DFT results

Crystal; Case; Functional; B-O Wiberg bond order (bond to the leaving group); net atomic charge of the boron centre from intrinsic atomic orbitals [e]; net atomic charge of the leaving O from IAO population analysis [e]
second transition state in the aqueous cleavage of the B-O bond of B(OH)2-OSi(OH)3 (a cluster model of borosilicate glass) by HF2⁻; "2 further explicit waters, etchant at 1 mol/L, associative path; at this point: B-O breaks and H transfer"; ωB97M-V/SMD//B3LYP-D4; 0.29; 0.98; -0.86